* Si(100)-(2×1), OH + H on every dimer, non-alternating (all OH on the same side of the dimer row), reaction O-H* + MoO2Cl2 → O-MoO2Cl* + HCl (first ligand exchange), 1.18 nm² cell: transition-state theory on HSE06-D3(BJ)//r2SCAN+rVV10 with a ωB97M-V cluster correction (remark: r2SCAN+rVV10 missed its lab check on barriers) lg(r/s⁻¹) per free surface site, gas → TS, 1 Torr, 200 °C 4.2, lg(r/s⁻¹) per free surface site, gas → TS, 1 Torr, 300 °C 3.5, lg(r/s⁻¹) per free surface site, gas → TS, 1 Torr, 400 °C 3.0, log k (base 10, s⁻¹) referenced to the adsorbed state, T = 100 °C 4.5, log k (base 10, s⁻¹) referenced to the adsorbed state, T = 200 °C 6.3, log k (base 10, s⁻¹) referenced to the adsorbed state, T = 300 °C 7.4
* α-cristobalite SiO2(101) surface with 4.9 single silanol groups/nm², reaction O-H* + Si2H6 → O-SiH2(SiH3)* + H2 (first ligand exchange), 1.63 nm² cell: transition-state theory on HSE06-D3(BJ)//r2SCAN+rVV10 (remark: r2SCAN+rVV10 missed its lab check on barriers) log_10 r for barrier crossing from the gas phase (r in s⁻¹ per unoccupied site, p = 1 Torr, T = 100 °C) -15.1, log_10 r for barrier crossing from the gas phase (r in s⁻¹ per unoccupied site, p = 1 Torr, T = 200 °C) -11.6, log_10 r for barrier crossing from the gas phase (r in s⁻¹ per unoccupied site, p = 1 Torr, T = 300 °C) -9.3, log_10 r for barrier crossing from the gas phase (r in s⁻¹ per unoccupied site, p = 1 Torr, T = 400 °C) -7.7, decadic logarithm of the unimolecular rate constant (s⁻¹) for reaction of the adsorbed complex at 100 °C -10.0, decadic logarithm of the unimolecular rate constant (s⁻¹) for reaction of the adsorbed complex at 200 °C -5.5
* Si0.5Ge0.5(100)(2×1) with one H per dimer atom, etch step (*Ge)(*GeH)(*Si)SiF + HF(g) → (*Ge)(*Si)SiF2 + *GeH2 (HF breaking the Si-Ge dimer bond), at a site where one Si atom starts bonded to F at 1.61, Si at 2.36, Ge at 2.39, Ge at 2.45 Å, 1.22 nm² cell: transition-state theory on r2SCAN+rVV10 (remark: this method missed its lab check on barriers; one random arrangement of the alloy) log10 of the pseudo-first-order rate constant in s⁻¹ per free site, from the gas at 1 Torr and 25 °C -13.1, log10 of the pseudo-first-order rate constant in s⁻¹ per free site, from the gas at 1 Torr and 250 °C -6.1, log10 of the pseudo-first-order rate constant in s⁻¹ per free site, from the gas at 1 Torr and 600 °C -2.3, common logarithm of the elementary-step rate constant in s⁻¹ at 25 °C, referenced to the adsorbed state -9.5, common logarithm of the elementary-step rate constant in s⁻¹ at 250 °C, referenced to the adsorbed state -0.1, common logarithm of the elementary-step rate constant in s⁻¹ at 600 °C, referenced to the adsorbed state 4.9